Computed values

We ran r2SCAN+rVV10//rev-vdW-DF2 on the reaction CH3NCH2* → CH3NCH* + H* on Al/Cu-terminated θ-CuAl2(101) (remark: not checked against measurements) and found that its reaction energy at infinite separation of the adsorbed species is 0.16 eV. When the reaction CH3CH2CH2CH* → CH3CH2CH2C* + H* on Co/Si-terminated CoSi2(110) is calculated with RPBE//rev-vdW-DF2 (remark: not checked against measurements), the reaction energy at infinite separation of the adsorbed species is 0.29 eV. We ran RPBE//rev-vdW-DF2 on the reaction C6H6* + O* → cyclo[CCHCHCHCHCH]* + OH* on Rh(100) (remark: not checked against measurements) and found that its reaction energy at infinite separation of the adsorbed species is 0.81 eV. When the splitting of surface-bound SiBr2I into surface-bound SiBrI and one bromine adatom on the molybdenum/silicon-terminated (110) face of tetragonal MoSi2 is calculated with optB88-vdW//rev-vdW-DF2 (remark: not checked against measurements), the reaction energy at infinite separation of the adsorbed species is -0.32 eV. When cyclo[CCCHCHCHCH]* → CCHCHCHCHC* on the Si-terminated (110) slab of Mo5Si3 is calculated with rev-vdW-DF2 (remark: not checked against measurements), the reaction energy at infinite separation of the adsorbed species is 0.61 eV. We ran RPBE//r2SCAN+rVV10 on the reaction O-Zr(NMe2)3* + OH → O-Zr(NMe2)2(NMeCH2)* + H2O (hydrogen abstraction by a radical; following O-H* + Zr(NMe2)4 → O-Zr(NMe2)3* + HNMe2; the grafted Zr is bonded to one O and one OH of the surface) on α-cristobalite SiO2(101) surface with a single-silanol density of 4.9 nm⁻² (1.63 nm² surface cell) (remark: not checked against measurements; the starting surface has a lower form) and found that its reaction energy with both reactants and products at infinite separation is -1.44 eV, its reaction energy to the adsorbed product state, referenced to the separated reactants, before desorption is -1.49 eV and its product desorption energy is 0.05 eV. When the reaction Si-Si + HCl → Si-Cl + H-Si of one molecule with one Si-Si bond in SiOₓ glass (x = 1.5, simulated as Si44O66) (single site chosen for a low-energy TS: bond length 2.38 Å, Si under attack bound to 3 O and 1 Si, departing Si bound to 2 O and 2 Si with angles of 108°, 108° and 115° to that bond) is calculated with PBE0-D3(BJ) on r2SCAN+rVV10 geometries (remark: the same calculation in r2SCAN+rVV10 missed its lab check on reaction energies; the glass is a bond-switching model), the ΔrE relative to the infinitely separated molecule and glass, negative if exoergic is -0.82 eV. When cyclo[C(CH3)(O)CHCHCHCH]* dissociating to (MeCp)* + O* on platinum(111) is calculated with r2SCAN+rVV10//rev-vdW-DF2 (remark: not checked against measurements), the reaction energy at infinite separation of the adsorbed species is -0.32 eV. When the reaction Ca-O + H2 → Ca-H + H-O of one molecule with one Ca-O bond in amorphous CaMgSi2O6 (at one 2.24 Å bond picked for a low transition state, with the attacked Ca bonded to 5 O, and the leaving O to 1 Si, 1 Mg and 1 Ca at angles of 99° and 107° to the bond) is calculated with PBE0-D3(BJ) on r2SCAN+rVV10 geometries (remark: the same calculation in r2SCAN+rVV10 missed its lab check on reaction energies; a learned potential made the glass; other bonds change too; the search is unsure in glasses with a metal; the attacked bond doesn't fully break), the ΔrE relative to the infinitely separated molecule and glass, negative if exoergic is 0.66 eV. We ran r2SCAN+rVV10//rev-vdW-DF2 on the reaction Ni(acac)* → Ni* + acac* on Al-terminated Ni2Al3(10-11) (acac: acetylacetonate) (remark: this method puts whole depositions too far uphill) and found that its reaction energy at infinite separation of the adsorbed species is 0.08 eV. We ran rev-vdW-DF2 on the reaction CH3OH* → CH3* + OH* on Ru(10-15) precovered with 1.2 dmbd per nm² (1.69 nm² cell, dmbd: 2,3-dimethylbutadiene) (remark: not checked against measurements) and found that its reaction energy at infinite separation of the adsorbed species is -1.48 eV. When the etch step (*Ge)3GeH + Br2(g) → (*Ge)2GeHBr + *GeBr (Br2 breaking the Ge-Ge back bond) on Ge(111), with one H on each top Ge atom (1.25 nm² cell) is calculated with rev-vdW-DF2//r2SCAN+rVV10 (remark: not checked against measurements; a ligand bridges two atoms, which the equation doesn't show; other bonds change too), the reaction energy from separated reactants to product is -0.36 eV. We ran RPBE//r2SCAN+rVV10 on the reaction O-H* + NbCl5 → O-NbCl4* + HCl (first ligand exchange) on hydroxylated HfO2(-111) of the monoclinic phase, with 2.3 terminal and 2.3 bridging OH groups per nm² (1.31 nm² supercell) (remark: not checked against measurements) and found that its energy of the separated products relative to the separated reactants for the best site identified is -0.52 eV. When the reaction N-H* + MnCp2 → N-Mn(C5H5)* + CpH (first ligand exchange) on β-Si3N4(0001) with 6.0 NH2 and 6.0 NH per nm² (1.50 nm² cell) is calculated with RPBE//r2SCAN+rVV10 (remark: not checked against measurements), the reaction energy with both reactants and products at infinite separation is 0.51 eV, the ΔE_rxn from the separated reactants to the separated products, at the most favourable site found is 0.40 eV, the reaction energy to the adsorbed product state, referenced to the separated reactants, before desorption is 1.30 eV and the product desorption energy is -0.79 eV. When the reaction SiH4* + F* → SiH3* + HF* on Si-terminated IrSi(011) (axes b < a < c) precovered with 5.1 F per nm² (1.57 nm² cell) is calculated with rev-vdW-DF2 (remark: not checked against measurements; an adsorbed state may be short-lived; it may split as it lands; the surface itself rearranges; the layer rearranges into a higher form than its reference, and a lower one may exist), the reaction energy at infinite separation of the adsorbed species is -1.23 eV. We ran r2SCAN+rVV10 on the etch step (*GeH)(*Si)2SiH + F2(g) → (*Si)2SiHF + *GeHF (F2 breaking the Si-Ge dimer bond) on H-terminated Si0.5Ge0.5(100)-(2×1) with one H per dimer atom (attack on the 2.46 Å bond of Si, initial distances to H, Si, Si and Ge of 1.49, 2.35, 2.36 and 2.46 Å respectively, 1.22 nm² slab cell) (remark: not checked against measurements; one random arrangement of the alloy) and found that its reaction energy from separated reactants to product is -7.09 eV. We ran PBE0-D3(BJ) on r2SCAN+rVV10 geometries on the reaction Si-O + CH3OH → Si-OCH3 + H-O of one molecule with one Si-O bond in CH2-bridged OSG (SiCOH) with CH2 at 25% of the bridging sites (modeled as Si32C16O48H32) (scissile bond 1.64 Å, one site picked for low product energy, Si reaction center bound to 3 O and 1 C, departing O bound to 2 Si at 135° from the scissile bond) (remark: the same calculation in r2SCAN+rVV10 missed its lab check on reaction energies; the glass is a bond-switching model) and found that its ΔrE relative to the infinitely separated molecule and glass, negative if exoergic is -0.20 eV. We ran HSE06-D3(BJ)//r2SCAN+rVV10 on the reaction H* + H* → H2(g) (recombinative desorption) at a threefold atom at the trench's edge and the dimer atom that it bears (In-H and As-H) on otherwise pristine InAs(001)-(2×4)β2 (2.96 nm² surface cell) (remark: not checked against measurements) and found that its reaction energy with products at infinite separation is 0.13 eV, its ΔE_rxn (adsorbed products, before desorption) is 0.04 eV and its product desorption energy is 0.09 eV. When the reaction Al(MeCp)Cl* → Al(MeCp)* + Cl* on Al-terminated D023-ZrAl3(110) is calculated with optB88-vdW//rev-vdW-DF2 (remark: this method puts whole depositions too far uphill), the reaction energy at infinite separation of the adsorbed species is -0.01 eV. We ran r2SCAN+rVV10//rev-vdW-DF2 on the elementary step cyclo[CH(CH3)CH2CH2CH2CH2]* → cyclo[C(CH3)CH2CH2CH2CH2]* + H* on ScSi(010) (Sc/Si termination, lattice parameters c < a < b) (remark: not checked against measurements) and found that its reaction energy at infinite separation of the adsorbed species is 0.07 eV. When the decomposition of adsorbed Mo(NH3)I3 to adsorbed MoI3 and NH3 over the Mo/N-terminated (001) surface of β-Mo2N is calculated with RPBE//rev-vdW-DF2 (remark: this method puts whole depositions too far uphill; close to its periodic image, so may depend on the cell's size; the program warned about an electronic state), the reaction energy at infinite separation of the adsorbed species is -0.20 eV. When the etch step Cl2(g) → 2 Cl (each on 1 Si) (Cl2 breaking its Cl-Cl bond) on bare 4H-SiC(11-20) (1.07 nm² cell) is calculated with rev-vdW-DF2//r2SCAN+rVV10 (remark: not checked against measurements; its electronic state is in doubt; the path was followed in a higher electronic state), the reaction energy from the separated reactants to the product is -3.84 eV. We ran RPBE//rev-vdW-DF2 on the reaction Ta(HN(CH3)2)(N(CH3)2)4(NH)* → Ta(N(CH3)2)4(NH)* + HN(CH3)2* on N-terminated ε-TaN(10-11) (remark: this method puts whole depositions too far uphill) and found that its reaction energy at infinite separation of the adsorbed species is -2.86 eV. When the elementary step AlH(CH3)Cl* → Al(CH3)Cl* + H* at the Al/Ru-terminated (110) surface of RuAl is calculated with rev-vdW-DF2 (remark: this method puts whole depositions too far uphill), the reaction energy at infinite separation of the adsorbed species is 0.03 eV.